Compound & Space group & System & Method & Remark & E$_{vac}$ − E$_{VBM}$ [eV] & measured \\
\hline
BaHgTe2 & Pa-3 & (100) surface & r2SCAN+rVV10 & - & 5.55 & - \\
(100) CaPbS$_{2}$ surface & Fd-3m & - & r2SCAN+rVV10 & - & 4.66 & - \\
Be2B2PN5 & C2 & (101) surface & r²SCAN & - & 5.70 & - \\
NaLiHfZr3N6 & P3112 & (2-1-14) surface & PBEsol & - & 4.02 & - \\
rock-salt LaN & Fm-3m & (100) surface & r²SCAN & - & 2.98 & - \\
(111) zeta-Nb$_{2}$O$_{5}$ surface & - & - & r2SCAN+rVV10 & - & 7.72 & Nb2O5 (phase not stated): ionisation energy = 7.79 eV \\
(010) V$_{2}$TeO$_{7}$ surface & Pca2$_{1}$ & - & r²SCAN & - & 8.13 & - \\
(110) IrAsSe surface & Pmn2$_{1}$ & - & r2SCAN+rVV10 & - & 5.16 & - \\
Ba6Ti3Te2O18 & Immm & (011) surface & r²SCAN & - & 5.96 & - \\
(10-10) NdBeSiBN$_{4}$ surface & P31c & - & r²SCAN & 4f levels left out & 5.74 & - \\
CdIn2GeN4 & I-42m & (102) surface & r2SCAN+rVV10 & - & 5.41 & - \\
(121) olivine-type Ca$_{2}$GeS$_{4}$ surface & - & - & r²SCAN & - & 5.61 & - \\
(001) CaGe$_{2}$S$_{5}$ surface & Cmce & - & r²SCAN & - & 6.66 & - \\
(1-10) Ag$_{20}$Ge$_{10}$OS$_{20}$ surface & P-1 & - & r²SCAN & - & 4.71 & - \\
(001) RbReO$_{4}$ surface & Pnma & - & r2SCAN+rVV10 & - & 7.67 & - \\
(110) Ge$_{2}$SiO$_{6}$ surface & P4$_{2}$/mnm & - & r²SCAN & - & 8.24 & - \\